We ran MACE-MPA-0 (machine-learned potential) on Ta<sub>3</sub>SiC in No. 63 and found that its formation energy is -0.6 eV per atom.